Simulation summary

With r2SCAN, we obtain for AcVO4 (space group I4_1/amd) a V_zz at the O nucleus of 2.07 ×10²¹ V/m², a quadrupole asymmetry parameter for oxygen of 0.25, a modulus of the oxygen nuclear quadrupole coupling e²Qq/h of 1.28 MHz and a maximum oxygen nuclear quadrupole resonance (NQR) frequency of 0.380 MHz.
Calculations on Ba2P7Cl (space group P2_1/m) with r2SCAN+rVV10 yield a Ba 5p orbital occupancy per atom of 6.0, an occupied Ba 5p band center relative to the valence band maximum of -13.03 eV, a P 3p orbital occupancy per atom of 3.6, a Cl 3p orbital occupancy per atom of 5.8 and an occupied Cl 3p band center relative to the valence band maximum of -3.49 eV.
With r2SCAN, we obtain for Hf2Zr4Al3N3 (space group C2/c) a plasma energy ħω_p of 3.50 eV, an rms band velocity at the Fermi level of 4.60 ×10⁵ m/s, an electrical resistivity times electron MFP of 19.6 ×10⁻¹⁶ Ω m², a minimum plasma frequency of 3.11 eV, an ω_p,max of 3.69 eV and a product of resistivity and electron mean free path along the most favourable axis of 18.6 ×10⁻¹⁶ Ω m².
Calculations on AgAsSe (space group Pnma) with r2SCAN+rVV10 yield an average QTAIM atomic volume of Ag of 23.4 Å³, an average QTAIM atomic volume of As of 23.5 Å³ and an average QTAIM atomic volume of Se of 28.3 Å³.